Computed values

We ran DFT (r2SCAN) on a neutral Mo-site vacancy in HfTa2MoC4 (I-4m2, #119) (32-site supercell, all Δμ = 0 relative to the elemental phases) and found that its defect formation energy is 2.77 eV.
We ran DFT-LDA on a neutral Pb-site vacancy (site 6 of 7) in Pb7S3SeTe3 (Cm, #8) (42-site supercell, all Δμ = 0 relative to the elemental phases) (remark: doubtful: it includes the strain energy of another functional's geometry) and found that its defect formation energy is 2.37 eV.